{"formula": "Dy2NiAs2", "sg": "P63/mmc", "xc": "anisotropic Eliashberg theory in r²SCAN", "superconducting temperature by anisotropic Eliashberg theory in r2SCAN, with any correction for spin-orbit coupling [K]": 0.0}
{"formula": "CrAlO3", "sg": "No. 148", "xc": "r²SCAN+U", "theoretical least direct gap [eV]": 3.84}
{"formula": "W2Na2O7", "sg": "No. 2", "xc": "r²SCAN+rVV10", "largest acousto-optic figure of merit for longitudinal sound [10⁻¹⁵ s³/kg]": 7.12, "largest Brillouin figure n⁷p²/ρv [10⁻⁹ m² s/kg]": 151, "change of the mean refractive index with pressure [10⁻³ per GPa]": 8.80, "largest stress-optic coefficient [per TPa]": 7.83}
{"formula": "Mg2BaS3", "sg": "No. 63", "xc": "r²SCAN+rVV10", "remark": "without LO-TO splitting", "highest zone-center phonon frequency [cm-1]": 411}
{"formula": "(001)-oriented Zr3Ba4O10 surface", "sg": "No. 139", "xc": "r2SCAN meta-GGA", "ionization energy [eV]": 4.07}
{"formula": "(0001)-oriented ZnHf5Sb3 surface", "sg": "No. 193", "xc": "r²SCAN+rVV10", "work function [eV]": 3.53}
{"formula": "Li2Rb2GeO4", "sg": "No. 2", "xc": "r2SCAN meta-GGA", "net magnetic moment [μB/atom]": 0.00}
{"formula": "YHfGa6", "sg": "P4/mmm", "xc": "rev-vdW-DF2", "density [g/cm³]": 7.83, "energy above competing phases [meV/atom]": 12, "states at Fermi level [per eV per atom]": 0.28}
{"formula": "TeO3", "sg": "R-3c", "xc": "r²SCAN+rVV10", "bulk modulus [GPa]": 119}
{"formula": "AlInCu2TeS3", "sg": "No. 1", "xc": "r²SCAN's bands fitted to HSE06's (with spin-orbit coupling)", "band gap of the bands used, in HSE06 with spin-orbit coupling [eV]": 1.66}
{"formula": "AgCrF6", "sg": "P-1", "xc": "r²SCAN+U", "volume [Å³/atom]": 12.9}
{"formula": "SrTe3O8", "sg": "No. 84", "xc": "r²SCAN+rVV10", "largest acousto-optic figure of merit for longitudinal sound [10⁻¹⁵ s³/kg]": 8.60, "largest Brillouin figure n⁷p²/ρv [10⁻⁹ m² s/kg]": 97.6, "change of the mean refractive index with pressure [10⁻³ per GPa]": 2.20}
{"formula": "(10-11)-oriented Al15Mg2La2 surface", "sg": "No. 166", "xc": "r2SCAN meta-GGA", "work function [eV]": 3.84}
{"formula": "CuSb3", "sg": "No. 166", "xc": "r²SCAN+rVV10", "bulk modulus [GPa]": 76}
{"formula": "GaZr3O", "sg": "No. 63", "xc": "r2SCAN meta-GGA", "resistivity at 300 K of a square wire 8 nm wide in r2SCAN, with any correction for spin-orbit coupling [μΩ cm]": 28.4, "Drude lifetime of the electrons at 300 K in r2SCAN, with any correction for spin-orbit coupling [fs]": 10.2, "phonon-limited resistivity at 77 K by Ziman's formula in r2SCAN, with any correction for spin-orbit coupling [μΩ cm]": 5.68, "plasma energy in r2SCAN, with any correction for spin-orbit coupling [eV]": 3.39, "rise of the phonon-limited resistivity with temperature at 300 K in r2SCAN, with any correction for spin-orbit coupling [% per K]": 0.375, "ratio of the highest to the lowest resistivity by direction": 6.10}
{"formula": "AuGe2", "sg": "No. 58", "xc": "r2SCAN meta-GGA", "density [g/cm³]": 9.53, "energy above competing phases [meV/atom]": 83, "cohesive energy [eV/atom]": 3.64, "states at Fermi level [per eV per atom]": 0.26}